compound, system, theory, remark, total electron impact ionisation cross-section at 70 eV [Å²], total electron impact ionisation cross-section at 100 eV [Å²], total electron impact ionisation cross-section at 200 eV [Å²], total electron impact ionisation cross-section at 500 eV [Å²], total electron impact ionisation cross-section at 1000 eV [Å²]
gaseous Ta(OMe)5, name: pentamethoxotantalum, binary-encounter-Bethe (BEB) theory on Hartree-Fock orbitals with an ωB97M-V threshold, not checked against measurements; Hartree-Fock's electronic state may differ from DFT's, 24.9, 25.1, 20.9, 12.8, 7.85
gaseous GeH(OH)2, name: hydridodihydroxogermanium, binary-encounter-Bethe (BEB) theory on Hartree-Fock orbitals with an ωB97M-V threshold, not checked against measurements, 6.83, 6.81, 5.60, 3.38, 2.07
gaseous RuH2Cl, name: chlorodihydridoruthenium, binary-encounter-Bethe (BEB) theory on Hartree-Fock orbitals with an ωB97M-V threshold, "not checked against measurements; Hartree-Fock's electronic state may differ from DFT's; a species has a lower, rearranged form", 9.49, 9.21, 7.35, 4.34, 2.64
gaseous SiCl3(dmae), name: trichloro(2-dimethylaminoethoxy)silane, binary-encounter-Bethe (BEB) theory on Hartree-Fock orbitals with an ωB97M-V threshold, not checked against measurements, 24.7, 24.2, 19.4, 11.4, 6.89
gaseous AlMe2(NHMe), name: dimethyl(methylamido)aluminium, binary-encounter-Bethe (BEB) theory on Hartree-Fock orbitals with an ωB97M-V threshold, not checked against measurements, 14.3, 13.8, 10.8, 6.21, 3.74
gaseous Se(NMe2)2, name: bis(dimethylamido)selenium, binary-encounter-Bethe (BEB) theory on Hartree-Fock orbitals with an ωB97M-V threshold, not checked against measurements, 19.4, 18.8, 14.8, 8.62, 5.21
gaseous SnCl2(OH2), name: aquadichlorotin, binary-encounter-Bethe (BEB) theory on Hartree-Fock orbitals with an ωB97M-V threshold, not checked against measurements, 12.3, 11.7, 9.03, 5.18, 3.11
gaseous CHFClI, name: chlorofluoroiodomethane, binary-encounter-Bethe (BEB) theory on Hartree-Fock orbitals with an ωB97M-V threshold, not checked against measurements, 10.6, 10.2, 8.05, 4.71, 2.85
gaseous MeCpH, name: 1-methylcyclopentadiene, binary-encounter-Bethe (BEB) theory on Hartree-Fock orbitals with an ωB97M-V threshold, not checked against measurements, 13.9, 13.5, 10.7, 6.23, 3.77
gaseous NbOBr2, name: dibromooxoniobium, binary-encounter-Bethe (BEB) theory on Hartree-Fock orbitals with an ωB97M-V threshold, not checked against measurements; Hartree-Fock's electronic state may differ from DFT's, 12.6, 12.1, 9.54, 5.57, 3.37
gaseous InMe2(nPr), name: dimethyl(propyl)indium, binary-encounter-Bethe (BEB) theory on Hartree-Fock orbitals with an ωB97M-V threshold, not checked against measurements, 18.5, 18.0, 14.4, 8.53, 5.21
gaseous Ir(SiH3)(CO)4, name: tetracarbonyl(silyl)iridium, binary-encounter-Bethe (BEB) theory on Hartree-Fock orbitals with an ωB97M-V threshold, not checked against measurements; Hartree-Fock's electronic state may differ from DFT's, 18.7, 18.8, 15.7, 9.63, 5.94
gaseous GeHBr, name: bromogermylene, binary-encounter-Bethe (BEB) theory on Hartree-Fock orbitals with an ωB97M-V threshold, not checked against measurements, 8.27, 7.57, 5.50, 3.01, 1.77
gaseous SbH(NHMe)2, name: hydridobis(methylamido)antimony, binary-encounter-Bethe (BEB) theory on Hartree-Fock orbitals with an ωB97M-V threshold, not checked against measurements, 15.9, 15.2, 11.8, 6.78, 4.07
gaseous AlMe2Br, name: bromodimethylaluminium, binary-encounter-Bethe (BEB) theory on Hartree-Fock orbitals with an ωB97M-V threshold, not checked against measurements, 12.9, 12.1, 9.22, 5.21, 3.11
gaseous SiPhF3, name: trifluoro(phenyl)silane, binary-encounter-Bethe (BEB) theory on Hartree-Fock orbitals with an ωB97M-V threshold, not checked against measurements, 15.8, 16.0, 13.5, 8.30, 5.14